Computed values

- AlIn5N6 (space group P31m, No. 157): DFT-LDA electron effective mass m* 0.06 m0
- GeSe, sheet, +1.5% biaxial strain in its plane: DFT-LDA computed E_gap 1.1 eV
- ordered Ge0.125Si0.875 (space group Pm, No. 6): AM05 computed E_gap 0.3 eV
- ordered HgS0.5Te0.5 (space group P3m1, No. 156), +1% (0001) biaxial strain: Stillinger-Weber (force field) (remark: without LO-TO splitting) highest-frequency Γ mode without LO–TO splitting 325 cm-1